First-principles data

Crystal; Symmetry; Case; Functional; Remark; Result
stack of α-In2Se3-type In2S3 (fourfold side up), α-In2Se3-type In2S3 (fourfold side down) and α-In2Se3-type In2S3 (fourfold side down) (bottom to top) in AcBbA BaAcB AbBcA stacking; -; sites lettered from the bottom, anions in capitals; r2SCAN+rVV10; "not checked against measurements; rough, as the gap is nearly or fully closed"; "mean electrostatic potential at layer 2's atoms minus layer 1's (from the bottom) 96.3 mV; electron transfer upward from layer 1 to layer 2 -1.93 ×10¹² cm⁻²; mean electrostatic potential at layer 3's atoms minus layer 2's (from the bottom) -1444.2 mV; electron transfer upward from layer 2 to layer 3 -5.36 ×10¹² cm⁻²"
bare silicon (001) surface with a 2×1 reconstruction; -; "band of the skeletal bend at C bonded to four Si (mixed with the motion of the slab's own bonds; one mode per cell) at the reacting site after the step Si2H6(g) → Si2H5* + H* (at the two atoms of one dimer (bare Si and bare C)), 2.4 nm² cell"; r2SCAN+rVV10; the product may have lower forms; share of the named motion in the band 42 %
one Sc adatom on unsupported graphene with a double vacancy whose 4 dangling bonds are each capped by one H; -; -; rev-vdW-DF2 on r2SCAN+rVV10 geometries; the same calculation in r2SCAN+rVV10 missed its lab check; "binding energy (at its deepest site, against the free atom, positive if bound) 2.56 eV; energy relative to the free atom (at the transition state for passing through) -1.74 eV; energy relative to an adatom on the pristine sheet (at its deepest site) -1.01 eV; energy relative to an adatom on the pristine sheet (at the transition state for passing through) -0.20 eV"
amorphous InGaZnO4; -; "O atom (bonded to 2 In and 2 Ga; to 2 In and 1 Ga without the defect; 2.24 Å from the defect) at an O vacancy (charge 0; the missing O was bonded to 2 Ga and 1 Zn; nearest metals Ga at 1.6 Å, Zn at 1.6 Å, Ga at 1.7 Å, Zn at 3.1 Å and In at 3.3 Å)"; r2SCAN; "such values missed their lab check; a learned potential made the glass"; "quadrupole coupling C_Q of ¹⁷O 3.67 MHz; field-gradient asymmetry η 0.23"
tBuOH adsorbed on Ru(0001), with a quarter layer of O in hcp hollows (2×2); -; coverage 0.99 per nm², intact; rev-vdW-DF2; -; shortest bond from adsorbate O to surface Ru 2.25 Å
single Ag adatom on a free-standing pristine 1H-TaS2 monolayer; -; -; rev-vdW-DF2; not checked against measurements; barrier to pass through the sheet from where it lands 4.22 eV
wurtzite Ga0.75Sc0.25N with Lu on 2.08% of the cation sites; -; stress-free, one quasi-random Ga35Sc12LuN48 cell; PBEsol; not checked against measurements; "static permittivity perpendicular to c (at fixed strain) 11.05; static permittivity along c (at fixed strain) 13.39"
non-crystalline Ga-Zn oxide of metal composition Ga:Zn = 1:2; -; Zn atom (bonded to 5 O at 1.88 to 2.42 Å), defect-free, quenched sample 1; r2SCAN with semicore states; "such values missed their lab check; a learned potential made the glass"; quadrupole coupling C_Q of ⁶⁷Zn -33.4 MHz
cubic nickel monoaluminide; No. 221; vacancy-mediated migration of Zn, on Al's site, paired with a vacancy of Al; RPBE on r2SCAN geometries; "the same calculation in r2SCAN missed its lab check; an upper bound"; activation energy of diffusion at a fixed vacancy concentration 1.72 eV
monoclinic hafnium(IV) oxide; -; Al(Hf)-N(O) complex, charge +3, spin 1/2, on the O site with 3 Hf at a mean 2.08 Å, about C1 symmetry, nucleus: O with 1 Al at 1.85 Å and 3 Hf at 2.19 to 2.26 Å, 2.61 Å from the atom with the most spin; r2SCAN on HSE06 geometries; -; "quadrupole coupling eQVzz/h of ¹⁷O 1.02 MHz; net spin on the atom (in its Voronoi cell) 0.013 electrons"
MeOH adsorbed on amorphous SiO2 with 4.1 OH per nm²; -; coverage 0.69 per nm², intact; RPA@PBEsol//r2SCAN+rVV10; "the same calculation in CCSD(T)-corrected RPA+rSE missed its lab check; one small patch, and a learned potential made the glass; the surface is metastable, as it has a lower form"; adsorption energy (negative if bound) -0.73 eV
Br2 on the bare molybdenum (110) surface; -; coverage 0.89 per nm², reacted: split into 2 × Br (on Mo), 1 Br-Br bond opened; vdW-DF2; -; shortest bond from adsorbate Br to surface Mo 2.73 Å